Simulation summary

Calculations on Ga4Ru2Y3 [C2/m] with DFT-r2SCAN yield an elastic stiffness constant C44 of 65.5 GPa, an elastic stiffness constant C55 of 38.4 GPa, an elastic stiffness constant C66 of 64.7 GPa, an elastic stiffness constant C15 of 0.1 GPa, an elastic stiffness constant C25 of 21.7 GPa and an elastic stiffness constant C35 of -10.6 GPa.